Calculated properties

Sr5Pt2Au2 [Cmce, orthorhombic]; DFT (r2SCAN); mean Bader charge (Sr): 1.32 e; mean Bader charge (Pt): -1.78 e; mean Bader charge (Au): -1.51 e